Calculated properties

Nb<sub>3</sub>CrAl<sub>2</sub>C<sub>2</sub> [P3m1, No. 156] / PET-OMat-S (machine-learned potential) / Hill-averaged shear modulus G<sub>H</sub> 104.3 GPa / E<sub>VRH</sub> 257.0 GPa / single-crystal elastic constant C11 289.1 GPa / single-crystal elastic constant C12 82.52 GPa / single-crystal elastic constant C13 109.7 GPa / single-crystal elastic constant C33 254.6 GPa
Y<sub>4</sub>Ni<sub>3</sub>RuGa [Cm, No. 8] / MACE-MPA-0 (machine-learned potential) / Hill-averaged shear modulus G<sub>H</sub> 30.62 GPa / E<sub>VRH</sub> 81.84 GPa / highest zone-center phonon frequency of the computed cell 212.9 cm^-1 / ΔE<sub>mix</sub> vs. C2/m Y<sub>4</sub>Ni<sub>4</sub>Ga and C2/m Y<sub>4</sub>Ru<sub>4</sub>Ga -17.14 meV/atom / Poisson's ratio (Voigt–Reuss–Hill average) 0.336 / longitudinal sound velocity v<sub>l</sub> (polycrystalline) 4.380 km s⁻¹